Calculated properties

formula, case, functional, remark, stable charge with the Fermi level at the VBM of Si [e], stable charge with the Fermi level at the CBM of Si [e]
N on Si's site with added H near the interface of nitrided SiO2 on Si(001), "located in Si, interface 1 at a distance of 2.6 Å", HISS, one site in one model; shallow levels aren't counted; the passivant doesn't stay bonded at the defect; includes a wider rearrangement of the stack, 2, -1
interstitial H near the interface of HfO2 on Si(001), "0.5 Å into the Si from interface 2, the lower (001) face of Si against HfO2, bonded to 1 O at charge +1, bonded to 2 Hf at charge -1", TASK, one site in one model; shallow levels aren't counted; its depth differs with its charge, 1, -1